Computed values

anosovite-type tantalum(V) nitride, biaxial ε_∥ = +1%, (100) plane by WC → electron effective mass m* 0.39 m0
tetragonal niobium pentafluoride in P4/n, P = 6 GPa by EV93 → electron effective mass m* 2.75 m0
C10H8Br2Cl2N2Pd in P-1, at 2 GPa by r2SCAN+D3(BJ) (remark: doubtful) → electron effective mass m* 6.62 m0
rhombohedral InGaTeS in R3m, ordered Cm structure with 100% unlike-atom pairs by TASK → electron effective mass m* 0.24 m0